Calculated properties

OH-terminated bixbyite Y₂O₃(111) with a bridging OH density of 3.1 nm⁻², surface Y atom (bonded to 6 O, and to Cl of the adsorbate; 1.6 Å below the adsorbate-free surface's top heavy atom) beside the adsorbed product of the step O-H* + HfCl4 → O-HfCl3* + HCl, at a coverage of 0.52/nm² by HSE06 ΔSCF on r2SCAN+rVV10 geometries (remark: its lab check passed, but had no case like this; its calibration, in a metal, may not carry over; the product may have lower forms; less sure for a transition metal in a compound) -> BE(Y 3d5/2) relative to E_vac of the surface prior to adsorption (single-line experimental calibration) 160.25 eV